Computed values

diamond (C), substitutional Ir, charge -1, atom: Ir with 13 C at 1.84 to 2.58 Å, part of the defect by PBEsol ΔSCF on r²SCAN geometries (remark: such values missed their lab check, which had only other elements; the frozen core may make Ir's shifts too large) => Ir 4f XPS chemical shift vs. Ir on the C site (q = +1) -3.33 eV
diamond-cubic Ge (Fd-3m), substitutional Ir, at the measured lattice, charge +1, atom: Ir with 4 Ge at 2.38 Å, part of the defect by r²SCAN ΔSCF (remark: such values missed their lab check, which had only other elements; the reference defect: the ground state's spin is unsure; one k-point can split like atoms by about 0.3 eV; the frozen core may make Ir's shifts too large; less sure, as charge may have moved towards the hole) => Ir 4f XPS chemical shift vs. Ir on the Ge site (q = -1) 0.73 eV, final-state screening term in ΔE_B(Ir 4f) relative to Ir_Ge(q = -1) -0.06 eV
monoclinic HfO2, Ir at an interstitial site, charge +1, atom: Ir with 4 O at 2.05 to 2.06 Å and 2 Hf at 2.54 Å, part of the defect by PBEsol ΔSCF on r²SCAN geometries (remark: such values missed their lab check, which had only other elements; the frozen core may make Ir's shifts too large) => Ir 4f XPS chemical shift vs. Ir on the Hf site (q = -1) -0.60 eV
sapphire (Al2O3), Ir at an interstitial site, charge -1, atom: Ir with 3 O at 1.99 to 2.41 Å and 3 Al at 2.20 to 2.29 Å, part of the defect by HSE06 ΔSCF on r²SCAN geometries (remark: such values missed their lab check, which had only other elements; the frozen core may make Ir's shifts too large) => Ir 4f XPS chemical shift vs. Ir on the Al site (q = 0) -4.36 eV